Task: estimate the r2SCAN+D3(BJ) result for HfZr2TiSe8 (P2/m) (+1% biaxial strain parallel to (100), zero out-of-plane strain).
Answer: E_strain 2.048 meV atom⁻¹ and average in-plane normal stress (+ tensile, − compressive) 1.422 GPa

Task: estimate the MACE-MPA-0 (machine-learned potential) result for Hf2Nb (P-3m1).
Answer: cell volume per atom 21.1 Å³ per atom